Calculated properties

We ran PET-MAD-S 1.6 (machine-learned potential) on Lu6P3TeSe2 [C2/m, monoclinic] and found that its bulk modulus is 86 GPa. When Hf3Zn2In [P4/mmm, tetragonal] (uniaxially strained by +1% along [001]) is calculated with r2SCAN, the volume is 19.0 Å³/atom. We ran HSE06 on Mn2VAl3 [P4/mmm] (remark: doubtful; without LO-TO splitting) and found that its top optical phonon is 324 cm-1. We ran r²SCAN+D3(BJ) on bismuth oxyselenide [I4/mmm, tetragonal] (uniaxially strained by -1% along [100]) and found that its computed smallest direct gap is 1.833 eV. We ran PBEsol on Y2CdCu [P4/mmm, tetragonal] and found that its volume is 22.8 Å³/atom. When ZrFeIrIn [F-43m] (on the lattice of TiFeIrIn) is calculated with SCAN, the net moment is 0.00 μB/atom. We ran PBEsol on Rh2Sb [Fm-3m] and found that its energy of formation is -0.29 eV/atom. When GeAl2O4 [Ama2, orthorhombic] is calculated with r²SCAN+rVV10, the energy of formation is -2.65 eV/atom. When HfPdAgCd [F-43m, cubic] is calculated with MS-PBEl, the energy of formation is -0.34 eV/atom. When Sb4Se3 [R-3m] is calculated with LDA, the energy of formation is -0.18 eV/atom. We ran r2SCAN on potassium sodium niobate [Pm, monoclinic] (ε_biax = -2.25% in the (001) plane, all other strains zero) (remark: without LO-TO splitting) and found that its top optical phonon is 904 cm-1. When CsK2Br3 [Immm, orthorhombic] is calculated with LDA, the hole mass (harmonic mean over directions) is 1.340 m_e. When BeMn3Te4 [P3m1] is calculated with PBEsol (remark: not the ground state), the transverse speed of sound in a polycrystal is 1.579 km/s and the elastic Debye temperature is 173.9 K. When GaAl2As3 [Cmc21] is calculated with GFN1-xTB (tight binding), the volume is 22.4 Å³/atom. We ran r2SCAN on Cd2YBiO6 [R3] and found that its volume is 13.9 Å³/atom. When Mo2RuAl [Immm, orthorhombic] is calculated with r2SCAN, the lattice constant a is 3.112 Å, the lattice constant b is 4.194 Å, the lattice constant c is 8.905 Å, the density is 9.142 g/cm³ and the mean distance to the nearest neighbour is 2.612 Å.